Computed values

formula & space group & case & theory & remark & result & measured \\
\hline
orthorhombic TiTa$_2$Mo & Immm & - & LAK & - & average DOS within approximately ±0.2 eV of the Fermi level 1.039 states/eV per atom; Fermi velocity averaged over the Fermi surface 3.814 10⁵ m/s & - \\
rutile SnO$_2$ & P4$_2$/mnm & - & HSEsol & - & theoretical E$_g$ 2.78 eV & band gap 3.6 eV (bulk) \\
rhombohedral ZnIn$_2$Se$_4$ & R3m & +2% biaxial strain in the (0001) plane & vdW-DF2 & - & strain energy 5.544 meV atom⁻¹; average in-plane stress (tensile positive) 1.458 GPa & - \\
rhombohedral CuGaTi$_2$O$_6$ & R3 & - & vdW-DF-cx & - & theoretical E$_g$ 1.04 eV & - \\
tetragonal ScInAl$_2$N$_4$ & P4/mmm & on the lattice of ScInGa2N4 & HSE & - & theoretical E$_g$ 2.32 eV & - \\
H6VO3F3 & R3m & at 1.5 GPa & GGA-PBEsol & - & magnetization M 0.15 μB/atom & - \\
trigonal CdZn$_5$S$_5$Se & P3m1 & - & GGA-PBEsol & - & incompressibility 72 GPa & - \\
Sn4Se3Te & - & sheet, +2.25% biaxial strain in its plane & r²SCAN & - & conduction-band effective mass 0.20 m₀ & - \\
C2H4O2SSe & Pc & at 1.5 GPa & r2SCAN+rVV10+SOC & - & conduction-band effective mass 0.90 m₀ & - \\
monoclinic HfZr$_2$TiN$_4$ & C2 & - & MACE-MPA-0 (machine-learned potential) & - & E$_{form}$ -1.74 eV per atom & - \\
monoclinic Co$_2$Cu$_3$NiAl$_6$ & Pm & +3% uniaxial strain along [001] & r²SCAN & - & cell parameter a 6.547 Å; lattice parameter b 2.809 Å; c 8.478 Å; ρ$_{calc}$ 5.953 g/cm³; mean nearest-neighbour (NN) spacing 2.474 Å; shortest Co nearest-neighbour distance 2.422 Å & - \\
monoclinic HgCd$_2$SSe$_2$ & Cm & - & DFT-LDA & without LO-TO splitting & highest optical phonon frequency at Γ 272 cm-1 & - \\